Computed values

Calculations on a (110) film of MgTaPt2 (about 12 Å thick) with HSE06 yield a calculated E_gap of 0.00 eV.

Calculations on Si substituting for P in SrGe2P2 [R-3m] (1 in 14) with optB88-vdW yield a N(E) within ~0.4 eV of EF of 0.112 states/eV per atom.

With LDA, we obtain for Li2TaO3(010) surface [No. 12] (thickness t = 13.2 Å) a valence band maximum below the vacuum level of 3.57 eV.

Calculations on a neutral F interstitial in SrRhF6 [R-3m] (24-atom cell) with r2SCAN yield a net μ_spin per cell of 2 μ_B and a largest single-site spin moment (m_max) of 0.619 μ_B.